DFT results

| crystal | space group | method | calculated minimum vertical gap between the valence and conduction bands [eV] |
|---|---|---|---|
| TlVCl3 | Pm-3m, #221 | r2SCAN+U | 2.90 |
| Rb2NaLiTe2 | P-4m2 | DFT (r2SCAN) | 2.73 |
| Cs2Hg6Te7 | P4_2nm, #102 | hybrid DFT (HSE06) | 0.86 |
| K2NaOsO6 | Imm2, #44 | DFT (r2SCAN) | 1.47 |